According to HSE, Ba2S2Se (space group Cmc21, No. 36) (remark: doubtful: it includes the strain energy of another functional's geometry) has an enthalpy of mixing ΔH_mix from the Cmc21 end members Ba2Se3 and Ba2S3 of 8.410 meV/atom.